With r2SCAN, we obtain for K4LiSn2N3 in P212121 a density of 2.57 g/cm³, a decomposition energy (negative if stable) of 56 meV/atom and a cohesive energy per atom of 2.82 eV atom⁻¹.
Calculations on YRuGaSb3 in P4/nmm with r²SCAN+rVV10 yield a density of 7.88 g/cm³, a decomposition energy (negative if stable) of 244 meV/atom, a cohesive energy per atom of 4.17 eV atom⁻¹ and a total DOS at the Fermi energy of 0.28 per eV per atom.
With r²SCAN+rVV10, we obtain for Ga2MoO6 in Pbcn a density of 5.91 g/cm³, a decomposition energy (negative if stable) of 33 meV/atom and a cohesive energy per atom of 5.33 eV atom⁻¹.
With r2SCAN, we obtain for Mn2W2O9 in C2/c a density of 7.34 g/cm³, a decomposition energy (negative if stable) of 54 meV/atom and a cohesive energy per atom of 5.87 eV atom⁻¹.
Experiment gives BeBr2 (Ibam) a density of 3.47 g/cm³ (298 K). With rev-vdW-DF2, we obtain for beryllium bromide in Pbcm a density of 3.78 g/cm³ and a decomposition energy (negative if stable) of 26 meV/atom.
Experiment gives Tl4SnS3 (P4/ncc) a density of 7.85 g/cm³ (directly measured density). With r²SCAN+rVV10, we obtain for Tl4SnS3 in P21/c a density of 7.42 g/cm³, a decomposition energy (negative if stable) of 39 meV/atom and a cohesive energy per atom of 3.17 eV atom⁻¹.
With r2SCAN, we obtain for BaAg4O3 in Cmcm a density of 7.17 g/cm³, a decomposition energy (negative if stable) of 56 meV/atom and a cohesive energy per atom of 3.58 eV atom⁻¹.
Calculations on Ca2SnO4 in Cmmm (no spin) with r2SCAN yield a density of 4.15 g/cm³ and a cohesive energy per atom of 5.34 eV atom⁻¹.
Calculations on CaPt2Si in Cmcm with r2SCAN yield a density of 10.72 g/cm³, a decomposition energy (negative if stable) of 121 meV/atom, a cohesive energy per atom of 5.49 eV atom⁻¹ and a total DOS at the Fermi energy of 0.43 per eV per atom.
Calculations on Sc2GaN3 in P2/m with r2SCAN yield a density of 4.84 g/cm³, a decomposition energy (negative if stable) of 193 meV/atom and a cohesive energy per atom of 5.69 eV atom⁻¹.
Calculations on Ga(HF2)F2 in P21/c with r²SCAN+rVV10 yield a density of 3.87 g/cm³, a decomposition energy (negative if stable) of 25 meV/atom and a cohesive energy per atom of 3.98 eV atom⁻¹.
Calculations on Y3CrN5 in P4/nmm (no spin) with r2SCAN yield a density of 4.97 g/cm³ and a cohesive energy per atom of 5.80 eV atom⁻¹.
Calculations on Al2Ge in Immm with r2SCAN yield a density of 4.20 g/cm³, a decomposition energy (negative if stable) of 211 meV/atom, a cohesive energy per atom of 3.48 eV atom⁻¹ and a total DOS at the Fermi energy of 0.38 per eV per atom.
Calculations on Ta2CoZn in P4/nmm (no spin) with r2SCAN yield a density of 13.52 g/cm³, a cohesive energy per atom of 5.55 eV atom⁻¹ and a total DOS at the Fermi energy of 0.671 per eV per atom.
Calculations on Al2MoSe4 in P1 with r²SCAN+rVV10 yield a density of 4.73 g/cm³, a decomposition energy (negative if stable) of 84 meV/atom and a cohesive energy per atom of 4.26 eV atom⁻¹.
With r2SCAN, we obtain for Mn4Ni3Ga in P4/mmm a density of 7.47 g/cm³, a decomposition energy (negative if stable) of 30 meV/atom, a cohesive energy per atom of 3.98 eV atom⁻¹ and a total DOS at the Fermi energy of 0.56 per eV per atom.
With r²SCAN+U, we obtain for ZnSc2CrO6 in P21/c a density of 4.82 g/cm³ and a decomposition energy (negative if stable) of 43 meV/atom.
With r2SCAN, we obtain for ScAlSiO5 in P21/c a density of 3.30 g/cm³, a decomposition energy (negative if stable) of 162 meV/atom and a cohesive energy per atom of 6.55 eV atom⁻¹.
Calculations on ScTeI7 in P-1 with r2SCAN yield a density of 4.55 g/cm³, a decomposition energy (negative if stable) of 4 meV/atom and a cohesive energy per atom of 2.40 eV atom⁻¹.
With r2SCAN, we obtain for Fe4Ge3 in R-3m a density of 7.56 g/cm³, a decomposition energy (negative if stable) of 117 meV/atom, a cohesive energy per atom of 4.27 eV atom⁻¹ and a total DOS at the Fermi energy of 0.31 per eV per atom.
Calculations on BiRh3S6 in C2/m with r²SCAN+rVV10 yield a density of 6.45 g/cm³, a decomposition energy (negative if stable) of 32 meV/atom, a cohesive energy per atom of 4.41 eV atom⁻¹ and a total DOS at the Fermi energy of 0.05 per eV per atom.
With r²SCAN+rVV10, we obtain for Ca5Bi6NiO12Cl6 in Pm a density of 5.85 g/cm³, a decomposition energy (negative if stable) of 34 meV/atom and a cohesive energy per atom of 4.55 eV atom⁻¹.
Calculations on Sr2VO4F in Pbcm with r2SCAN yield a density of 3.79 g/cm³, a decomposition energy (negative if stable) of 72 meV/atom and a cohesive energy per atom of 5.85 eV atom⁻¹.
Calculations on Sr4ZrN4 in P21/c (no spin) with r2SCAN yield a density of 4.66 g/cm³ and a cohesive energy per atom of 4.69 eV atom⁻¹.
Calculations on BaGeSb2 in I-42d with r2SCAN yield a density of 5.40 g/cm³, a decomposition energy (negative if stable) of 141 meV/atom, a cohesive energy per atom of 3.28 eV atom⁻¹ and a total DOS at the Fermi energy of 0.12 per eV per atom.
With r2SCAN, we obtain for SrW4Ge in Pmma a density of 12.24 g/cm³, a decomposition energy (negative if stable) of 66 meV/atom, a cohesive energy per atom of 6.43 eV atom⁻¹ and a total DOS at the Fermi energy of 0.46 per eV per atom.
With r²SCAN+rVV10, we obtain for SnS3 in P1 a density of 3.75 g/cm³, a decomposition energy (negative if stable) of 11 meV/atom and a cohesive energy per atom of 3.55 eV atom⁻¹.
With r²SCAN+rVV10, we obtain for Ca2PbSnTeSe3 in R3m a density of 5.66 g/cm³, a decomposition energy (negative if stable) of 46 meV/atom and a cohesive energy per atom of 4.07 eV atom⁻¹.
Calculations on LiCdBi in Pnma with r²SCAN+D4 yield a density of 6.83 g/cm³, a decomposition energy (negative if stable) of 28 meV/atom and a total DOS at the Fermi energy of 0.01 per eV per atom.
Calculations on Co2B6O9F3(NO3) in R3 with r²SCAN+U+rVV10 yield a density of 3.09 g/cm³ and a decomposition energy (negative if stable) of 29 meV/atom.
Calculations on Sc2InTe5 in C2/m (no spin) with r²SCAN+rVV10 yield a density of 5.71 g/cm³ and a cohesive energy per atom of 3.93 eV atom⁻¹.
Calculations on SrCaSi2F12 in P-42m with r2SCAN yield a density of 3.59 g/cm³, a decomposition energy (negative if stable) of 32 meV/atom and a cohesive energy per atom of 5.21 eV atom⁻¹.